We ran r2SCAN on HSE06 geometries on the H–vacancy complex (H$_\text{i}$–Va$_\text{B}$) in c-BN (charge +1, spin 3/2, about C3v symmetry, nucleus: B with 4 N at 1.53 to 1.57 Å, 1.53 Å from the atom with the most spin, mean of 6 alike) (remark: a state with opposed spins is lower; not HSE06's ground state; in a test radical the isotropic part was over 25% off the all-electron value) and found that its isotropic component of the boron-11 hyperfine interaction is -7.70 MHz and its ¹¹B anisotropic hyperfine constant b (A∥ = a + 2b) is 0.92 MHz.